DFT results

formula & symmetry & case & theory & local moment on the Bi atom (charge -1, in its PAW sphere) [μB] \\
\hline
YAl$_{3}$N$_{4}$ & Cm & Bi-on-Al substitution, chemically ordered alloy, 2a site, 4 N neighbors, mean bond length 1.96 Å & DFT (r2SCAN) & 0.28 \\